Calculated properties

Crystal	Symmetry	Theory	Shear modulus [GPa]	Modulus of elasticity in tension [GPa]
Hf₂Sn	Pnma	r2SCAN+rVV10	59	153